First-principles data

* Ga3Mn in P42/mnm, neutral gallium vacancy, Ga-rich growth conditions, 4c site at fractional coordinates (0, 0.5, 0): r2SCAN meta-GGA defect formation energy (no ionic relaxation) 1.36 eV, ΔM_tot 1.7 μB